formula & space group & system & functional & remark & result \\
\hline
La2HgO4 & C2/m & neutral O vacancy, O-rich & r²SCAN & - & formation enthalpy 2.3 eV \\
MgSc6S8 (100) surface & Fm-3m & - & r²SCAN & on the ScS side of (100), with the saddle 0.31 eV below the gas & energy barrier for dissociating gaseous CO2 on the surface (r²SCAN) 0.00 eV \\
NbWO5 & C2/c & - & r²SCAN+U & - & formation energy -2.5 eV per atom \\
TiNbSbO6 & Cc & - & HSE & - & theoretical energy gap 3.5 eV \\
CaPbAl4O8 & Imm2 & - & r²SCAN+rVV10 & - & electron density-of-states effective mass 3.45 m₀; valence-band DOS effective mass 8.99 m₀; smallest vertical gap to the next band up among states near the conduction band edge 0.87 eV; minimum directional electron effective mass 0.87 m₀; m*e along the heaviest axis 3.01 m₀; magnitude of the exchange splitting of the conduction band edge 0.00 eV \\
BiSbTe2S & R3m & - & r²SCAN with spin-orbit coupling & - & r2SCAN spin splitting at the valence band maximum 65 meV; conduction-band-edge spin splitting calculated with r²SCAN 107 meV; valley splitting energy at the top of the valence band with the r2SCAN meta-GGA 65 meV \\
Nb5B6 & Cmmm & dilute Ba impurity & r²SCAN & - & heat of solution of barium on the niobium sublattice 7.84 eV; enthalpy of solution of Ba substituting for Nb at the solubility limit 7.84 eV; relaxation volume of Ba on the Nb site 12.1 Å³ \\
PbLa2S4 & I-42d & (211) surface & r²SCAN+rVV10 & - & surface energy 0.8 J m⁻² \\